DFT results

transition-state theory on ωB97M-V//r2SCAN+rVV10 run on α-cristobalite SiO2(101) with 4.9 single silanols per nm², reaction O-Co(EtCp)* + H2O → O-Co(OH)* + EtCpH (co-reactant's ligand exchange; following O-H* + Co(EtCp)2 → O-Co(EtCp)* + EtCpH; the grafted Co is bonded to one O and one OH of the surface), 1.63 nm² cell (remark: r2SCAN+rVV10 missed its lab check on barriers; a spin crossing wasn't calculated; its electronic state is in doubt; the products lie above the transition state) finished: log k (base 10, s⁻¹) referenced to the adsorbed state, T = 100 °C = 3.6, log k (base 10, s⁻¹) referenced to the adsorbed state, T = 200 °C = 5.7, log k (base 10, s⁻¹) referenced to the adsorbed state, T = 300 °C = 7.1, log k (base 10, s⁻¹) referenced to the adsorbed state, T = 400 °C = 8.0